Simulation summary

1. CsTlIn2Br4 [P2/m]: PET-OMat-S (machine-learned potential) (remark: without LO-TO splitting) highest Γ-point phonon frequency 91 1/cm